DFT results

ordered Cd0.5Zn0.5S [P-4m2, tetragonal], (100) face, film thickness 17.7 Å by DFT (r2SCAN) → computed electronic band gap 2.09 eV
In3Zr5 [P6_3/mcm, hexagonal], neutral Zr self-interstitial, supercell size: 32 atoms, chemical potential limit: Zr-rich by hybrid DFT (HSE06) (remark: doubtful: it includes the strain energy of another functional's geometry) → ΔE_f 1.72 eV
Ta2NbWC2 [P3m1], (11-20) surface, 9.3 Å film by DFT (PBEsol) → γ_surf 3.74 J/m2
ordered Ge0.125Si0.875 [C2/m, monoclinic], Ge-site Sb, substituted fraction x = 1/6 by hybrid DFT (HSE06) (remark: doubtful: the cell isn't fully relaxed) → computed widest DOS gap near the Fermi level E_F 0.933 eV, computed gap between the highest occupied and lowest unoccupied levels 0.000 eV